Simulation summary

gaseous NiF(iPr-amd)⁻, doublet, anion of: (N,N'-diisopropylacetamidinato)fluoronickel / ωB97X-D3(BJ) / nickel–fluorine distance 1.863 Å / min. Ni-N distance (centre to ligand) 2.079 Å / longest Ni–N distance from the central atom to a ligand 2.098 Å / smallest angle subtended at nickel by its fluorine and nitrogen neighbours 146 degrees / ∠(F–Ni–N)_max 150 degrees / N–Ni–N valence angle 64 degrees